| formula | space group | theory | result |
|---|---|---|---|
| C₁₅H₁₇FN₂O₅ | P2₁ | HSE | calculated direct band gap 3.69 eV; calculated E_g (with SOC) 3.69 eV |
| BiLiMg₂Na₂O₆ | C2/m | HSE | calculated direct band gap 3.84 eV; calculated E_g (with SOC) 3.68 eV; calculated minimum vertical band gap in the presence of SOC 3.85 eV |